Computed values

Pt2Si in I4/mmm, tetragonal
functional: DFT-r2SCAN
formation energy per atom: -0.77 eV per atom
measured: formation enthalpy = -213.4 kJ/mol